Computed values

[r2SCAN+rVV10] bare Cu(111), reaction RuO4 → RuO3* + O* at a full inhibitor layer of 1,2,4-triazole (bound by triazole → C2H2N3* + ½ H2; 5.4 per nm²), 1.48 nm² cell (remark: not checked against measurements; the inhibitors move aside, over an unknown barrier): reaction energy from the separated reactants to the adsorbed products = -1.75 eV
[DFT-PBEsol] hexagonal Si2 Ta1 (P6₂22), atomic site-swapping disorder, S_LRO = 0.50, versus 1 for the ordered crystal and 0 for random site occupancy (remark: the lattice partly rebuilt itself on relaxing; a cell changed shape, which a film might not allow): root-mean-square displacement of atoms from their ideal lattice positions = 0.52 Å, largest principal strain against the perfect crystal at equal volume (in any cell, uncertain by up to 2 points) = 3.1 %
[r2SCAN+rVV10] polar Pca2₁ phase of HfO₂ with 12.5 cat.% Al and compensating vacancies on 3.12% of O sites, no applied stress, one SQS realization with cell contents Hf₂₈Al₄O₆₂ (remark: a more distorted form of the stress-free polar phase is lower): volume per cation site = 32.80 Å3, avg. polar displacement of anions vs. ideal fluorite lattice sites = 0.199 Å
[r2SCAN+rVV10//rev-vdW-DF2] reaction Hf(N(CH3)2)(NH2)* → Hf(N(CH3)2)(NH)* + H* on Hf/N-terminated HfN(100) (remark: this method puts whole depositions too far uphill; the program warned about an electronic state): reaction energy for separately adsorbed reactants and products = -0.49 eV
[r2SCAN on r2SCAN+rVV10 geometries] bare C54-TiSi2(001), surface Si atom (bonded to 2 Si and 3 Ti, and to F of the adsorbate; 0.1 Å below the adsorbate-free surface's top heavy atom) beside reacted WF6 (split into F4W (on Si and Ti), F (on Si and Ti) and F (on Ti)), coverage 0.64 per nm² (remark: the thin slab distorts; the surface is metastable, as it has a lower form; other products may be lower): ground-state Bader charge of Si = 0.15 e, Bader charge on Si in the core-hole state, including the charge of the hole = -0.33 e
[LAK on r2SCAN geometries] a-In-Ga-O (cation ratio In:Ga = 1:1), O atom (bonded to 2 In and 2 Ga; 3.50 Å from the defect) at interstitial H (charge -1; as a hydroxyl; nearest metals Ga at 2.5 Å, Ga at 2.5 Å, Ga at 2.5 Å, In at 2.5 Å and Ga at 3.1 Å) (remark: such values missed their lab check; a learned potential made the glass; metals trap two of the electrons, and in HSE06 such forms are almost never as stable as charge +1; includes a lasting rearrangement of the glass): C_Q(¹⁷O) = 2.80 MHz
[optB88-vdW//rev-vdW-DF2] CH3Cl adsorbed on Ru(0001) (remark: the same calculation in rev-vdW-DF2 missed its lab check on binding energies): ΔG_ads (harmonic approximation, 200 °C, 10 Pa) = 0.42 eV, ΔG_ads (harmonic approximation, 300 °C, 10 Pa) = 0.64 eV, ΔG_ads (harmonic approximation, 400 °C, 10 Pa) = 0.85 eV
[harmonic transition-state theory on RPBE//rev-vdW-DF2] N₂H₄* dissociation to 2 NH₂* on Rh(111) pre-covered with 6.0 Cl atoms/nm², 1.01 nm² surface supercell (remark: the barrier may be too low, as DFT didn't follow the whole path): log₁₀ of the forward rate constant kf (s⁻¹) at 200 °C = 7.8, log₁₀ of the forward rate constant kf (s⁻¹) at 300 °C = 9.0, log₁₀ of the forward rate constant kf (s⁻¹) at 400 °C = 9.9, log10 of the reverse rate constant in s⁻¹ at 300 °C, per site at unit coverages = 2.9
[rev-vdW-DF2//r2SCAN+rVV10] amorphous HfO2 with 6.7 OH per nm², reaction MeSH → SMe* + H* (by S-H scission; MeSH = methanethiol), 1.19 nm² cell (remark: r2SCAN+rVV10 missed its lab check on barriers; one patch of a glass that a learned potential made; other bonds change too): surface reaction barrier starting from the adsorbed state = 0.41 eV, apparent activation energy relative to the separated reactants = -0.34 eV
[rev-vdW-DF2//r2SCAN+rVV10] AlEt3 adsorbed on Si(111), with one H on each top Si atom, coverage 0.87 per nm², intact (remark: not checked against measurements; counts from the monomer, though the vapour can be largely dimers): adsorption energy, negative when adsorption is favourable = -0.59 eV
[r2SCAN+rVV10] bare β-Si3N4(0001), gain peak (mostly the symmetric C-H stretch of CH3 bonded to N) in the infrared difference spectrum (after less before, reacting groups only, field normal to the surface, 20 cm-1 line width) of the step Hf(NEtMe)4 → Hf(NEtMe)3* + NEtMe*, 1.5 nm² cell (remark: such values missed their lab check in r2SCAN+rVV10; the product may have lower forms): harm. freq. = 2947 cm⁻¹
[rev-vdW-DF2//r2SCAN+rVV10] a-Si₂N₂O (1.7 NH₂ nm⁻², 3.4 OH nm⁻², 3.4 NH nm⁻²), etch step (*NH)2(*O)SiF + HF(g) → (*NH)(*O)SiF2 + *NH2 (HF breaking the Si-N back bond), Si–F = 1.59 Å, Si–O = 1.64 Å and Si–N = 1.69/1.71 Å at the reacting Si before scission of its 1.71 Å bond, 1.18 nm² supercell (remark: not checked against measurements; its edge-sharing tetrahedra may be unusually reactive; one patch of a glass that a learned potential made; one site of one small amorphous model; the surface is metastable, as it has a lower form): reaction energy ΔEr (product relative to isolated reactants) = -1.11 eV
[PBE0-D3(BJ)] gas-phase reaction [B(vinyl)3]2 → 2 B(vinyl)3 (remark: not checked against measurements; the dimer is a loose pair): Δ_dissH(298 K) = 16.8 kJ mol⁻¹, ΔS of reaction at T = 298 K and p = 1 bar = 148 J/(mol K)
[r2SCAN+rVV10] AlN(10-10), bare before modification, with each of 1.1 N per nm² replaced by 3 Br, reaction N(surface) + 3/2 Br2(g) → 3 Br(surface) + 1/2 N2(g), surface unit cell of 0.93 nm² (remark: not checked against measurements): mean energy of reaction for building up this coverage from zero = -5.78 eV
[ωB97X-D3(BJ)] gaseous Sn(OH)(Me-amd)⁺, doublet, cation of: (N,N'-dimethylacetamidinato)(hydroxo)tin: Hirshfeld partial charge on tin = 0.58 e, charge on the hydroxy group from Hirshfeld population analysis = -0.23 e, Hirshfeld charge on the N,N'-dimethylacetamidinato ligand = 0.64 e, Sn Hirshfeld spin population = 0.00, Hirshfeld ρs(OH ligand) = 0.01, Hirshfeld spin population on the N,N'-dimethylacetamidinato ligand = 0.98
[DD-PBE0 on r2SCAN geometries] added Mg atom in organosilicate glass (SiCOH), methyl-to-silicon ratio 2:3, +2 charge state, average over supercells (remark: not checked against measurements; the glass is a bond-switching model; a saddle is unconfirmed): energy barrier to migrate 10 Å from the most stable site = 2.09 eV
[r2SCAN ΔSCF on r2SCAN+rVV10 geometries] 0.5 ML O(3-fold hollow)/Mo(110)-(2×1), surface Mo atom (bonded to 2 O and 10 Mo, and to Cl of the adsorbate; 1.1 Å below the adsorbate-free surface's top heavy atom; one of 2 alike) beside reacted MoCl5 (split into Cl4Mo (on Mo and O) and Cl (on Mo)), adsorption density 0.89 nm⁻² (remark: its lab check passed, but had no case like this; other products may be lower): Mo 3d5/2 BE (vs. EF, one-point calibration to experiment) = 228.25 eV, molybdenum 3d5/2 core-electron binding energy shift (ΔCEBE) from the same level in the substrate = 0.35 eV, initial-state contribution to the Mo 3d5/2 core-level shift relative to the substrate peak = 0.44 eV, Mo 3d5/2 final-state shift vs. the substrate line = -0.09 eV
[scalar-relativistic r2SCAN] isolated neutral Mn–Br atom pair, lowest-energy electronic solution found, vs. two non-interacting atoms (remark: not checked against measurements): two-body interaction energy at 0.6 Å separation = 806.9 eV, two-body interaction energy at 0.7 Å separation = 483.0 eV, two-body interaction energy at 0.8 Å separation = 293.4 eV, two-body interaction energy at 0.9 Å separation = 179.3 eV, two-body interaction energy at 1 Å separation = 111.0 eV, two-body interaction energy at 1.1 Å separation = 70.56 eV
[binary-encounter-Bethe (BEB) theory on Hartree-Fock orbitals with an ωB97M-V threshold] gaseous GeH2(GeH3), name: (germyl)dihydridogermanium (remark: not checked against measurements): total electron ionization cross section at 10 eV = 0.360 Å², total electron ionization cross section at 12 eV = 0.870 Å², total electron ionization cross section at 15 eV = 2.38 Å², total electron ionization cross section at 20 eV = 4.78 Å², total electron ionization cross section at 30 eV = 7.73 Å², total electron ionization cross section at 50 eV = 9.29 Å²
[DFT (r2SCAN)] Al3Sc (Pm-3m), Ti on Sc's site: net Bader charge of titanium = 0.94 e, μ(Ti) = 0.0 Bohr magnetons, trace of the relaxation volume tensor = -7.0 Å3, closest Ti-Al contact = 2.85 Å
[DFT (LDA)] tetragonal (P42/nmc) HfO2 with N on 1.56% of the anion sites and F on 1.56% of the anion sites, stress-free, Hf32O62NF cell (remark: the same calculation in r2SCAN+rVV10 missed its lab check; linear only in small fields; functionals disagree widely): mean static dielectric constant at fixed strain = 59.4, smallest principal static relative permittivity, strain-clamped = 18.6, intermediate principal static dielectric constant at constant strain = 75.8, largest eigenvalue of the static dielectric tensor at fixed strain = 83.7
[vdW-DF2] SiBr₄ adsorbate on a clean NiSi(010) substrate, space group Pnma (No. 62, standard setting), b shortest, intact molecule, surface coverage 0.89 nm^-2 (remark: not checked against measurements; the thin slab distorts; the surface is metastable, as it has a lower form; at best metastable, as a reacted form is lower in r2SCAN+rVV10): adsorption energy, negative when adsorption is favourable = -0.47 eV
[rev-vdW-DF2 on r2SCAN+rVV10 geometries] low-density a-SiO₂, one CO molecule, one cell, at the bottleneck, ring composition Si10O10, d(center–nearest atom, pristine glass) = 2.86 Å, contact d_min(O···O) = 2.92 Å (remark: not checked against measurements; the glass is a bond-switching model): overall permeation barrier along the optimal minimum-energy path (MEP) through the glass, referenced to the isolated gas species = -0.12 eV, migration energy Em (deepest site to the peak of the lowest-barrier path across the glass) = 0.15 eV
[r2SCAN+rVV10] TiF₄/TiN(100), clean surface, intact molecule, surface coverage 0.86 nm^-2 (remark: this method missed its lab check): adsorption energy, negative when adsorption is favourable = -3.66 eV